DFT results

Crystal  Space group  System  Method  e²qQ/h for ⁶⁹Ga [MHz]  N↑ − N↓ in the atom's Voronoi cell [electrons]
alpha-Al2O3  No. 167  Ga(Al)-La(Al), charge +1, spin 1/2, about C1 symmetry, nucleus: Ga with 5 O at 1.82 to 2.12 Å, part of the defect, 2.36 Å from the atom with the most spin  PBEsol on HSE06 geometries  26.3  -0.002
alpha-GaN  -  Rh(Ga), charge 0, spin 1, about C3v symmetry, nucleus: Ga with 4 N at 1.92 to 1.95 Å, 3.22 Å from the atom with the most spin, mean of 6 alike  r2SCAN on HSE06 geometries  -5.75  0.010
beta-Ga2O3  -  Mg(Ga)-N(O), charge +3, spin 1/2, on the O site with 3 Ga at a mean 1.91 Å and the Ga site with 6 O at a mean 2.00 Å, about C1 symmetry, nucleus: Ga with 6 O at 1.89 to 2.25 Å, 3.01 Å from the atom with the most spin  r2SCAN on HSE06 geometries  22.6  0.001